Relaxed structures from a DFT study of the aqueous cleavage of the Si-N bond of SiF3-NHSiH3 (a cluster model of silicon nitride) by water; 2 further explicit waters

They can include metastable forms and fragments. Learned potentials proposed many of the starting structures.

The reactants' complex (3 F, 10 H, 1 N, 3 O and 2 Si atoms, singlet), relaxed in B3LYP-D4 in a continuum of water:
19
pbc="F F F"
F -1.701 -1.525 -0.809
Si -0.913 -1.617 0.581
F 0.269 -2.651 0.321
F -1.961 -2.33 1.549
N -0.348 -0.176 1.178
Si -1.219 1.172 1.86
O 2.436 0.227 0.535
O 1.684 -0.367 -2.023
O -0.709 0.993 -2.289
H 2.264 0.001 -0.413
H -2.649 0.786 1.91
H -1.052 2.378 1.013
H -0.726 1.476 3.225
H 2.271 -0.07 -2.734
H 2.993 -0.492 0.869
H -0.762 1.71 -1.637
H 0.846 0.139 -2.152
H 0.671 -0.019 1.028
H -1.395 0.364 -2.012

The products' complex (3 F, 10 H, 1 N, 3 O and 2 Si atoms, singlet), relaxed in B3LYP-D4 in a continuum of water:
19
pbc="F F F"
F -1.249 -0.888 -0.25
Si -0.639 -1.544 1.193
F -2.024 -2.401 1.382
F -0.047 -2.199 2.656
N 0.274 1.615 -0.352
Si -1.134 1.848 -1.498
O 1.925 -0.427 -1.337
O -0.55 0.016 1.804
O 0.617 -2.228 0.32
H 2.856 -0.389 -1.072
H -2.362 1.839 -0.686
H -0.904 3.168 -2.12
H -1.07 0.768 -2.494
H 1.527 -1.138 -0.779
H 0.996 0.962 -0.755
H -0.176 0.084 2.696
H 1.237 -2.743 0.859
H 0.749 2.494 -0.112
H -0.027 1.163 0.544

An intermediate (3 F, 10 H, 1 N, 3 O and 2 Si atoms, singlet), relaxed in B3LYP-D4 in a continuum of water:
19
pbc="F F F"
F 0.68 -0.345 1.516
Si -0.809 -0.268 0.706
F -1.565 0.081 2.118
F -2.242 -0.003 -0.146
N -0.641 -1.876 0.142
Si 0.65 -2.985 0.461
O 2.191 2.076 0.105
O -1.354 2.56 -1.867
O -0.171 1.128 -0.115
H 2.869 1.417 -0.12
H 0.812 -3.285 1.907
H 0.315 -4.251 -0.241
H 1.962 -2.509 -0.048
H -2.178 2.949 -1.529
H 2.398 2.344 1.016
H -0.69 1.67 -0.814
H -1.624 2.044 -2.645
H -1.389 -2.224 -0.456
H 0.786 1.475 0.01

An intermediate (3 F, 10 H, 1 N, 3 O and 2 Si atoms, singlet), relaxed in B3LYP-D4 in a continuum of water:
19
pbc="F F F"
F 1.914 -0.249 -0.044
Si 0.568 0.628 -0.556
F 1.24 2.022 -0.043
F 0.879 0.243 -2.11
N -0.924 1.711 -1.24
Si -2.408 0.809 -1.768
O -0.526 -0.183 0.338
O 2.776 -1.512 2.259
O 0.097 -2.14 2.066
H -0.573 2.301 -2.006
H -3.26 0.631 -0.579
H -3.084 1.65 -2.78
H -1.979 -0.472 -2.357
H -1.188 2.38 -0.504
H 1.061 -2.02 2.243
H 2.638 -0.941 1.478
H 2.993 -0.902 2.981
H -0.242 -0.927 0.936
H 0.019 -3.029 1.687

An intermediate (3 F, 10 H, 1 N, 3 O and 2 Si atoms, singlet), relaxed in B3LYP-D4 in a continuum of water:
19
pbc="F F F"
F 0.636 0.907 -0.811
Si -0.817 0.076 -0.882
F -0.828 0.069 -2.555
F -2.408 -0.422 -0.78
N -0.106 -1.479 -0.518
Si 1.554 -1.886 -0.392
O -1.654 1.953 -1.195
O 0.98 0.752 2.509
O -1.062 0.673 0.912
H -0.759 -2.254 -0.425
H 2.243 -1.23 0.758
H 1.66 -3.356 -0.189
H 2.35 -1.527 -1.598
H -1.513 2.578 -0.465
H -1.314 2.39 -1.994
H 1.366 1.641 2.564
H -1.773 0.216 1.392
H 1.691 0.193 2.151
H -0.247 0.706 1.518

An intermediate (3 F, 10 H, 1 N, 3 O and 2 Si atoms, singlet), relaxed in B3LYP-D4 in a continuum of water:
19
pbc="F F F"
F 2.161 -2.01 -0.302
Si 0.965 -1.224 0.506
F 1.391 -2.041 1.939
F 0.612 -0.352 -0.951
N -0.64 -1.832 0.532
Si -1.927 -1.517 -0.58
O 0.663 2.574 0.673
O 1.446 0.252 1.198
O -0.176 2.13 -1.65
H -0.867 -2.449 1.31
H -3.109 -2.28 -0.101
H -1.625 -1.961 -1.966
H -2.302 -0.081 -0.644
H 0.287 2.502 -0.303
H -0.074 2.807 1.267
H 1.762 0.175 2.112
H 0.987 1.604 0.921
H 0.372 2.525 -2.347
H 0.073 1.18 -1.617
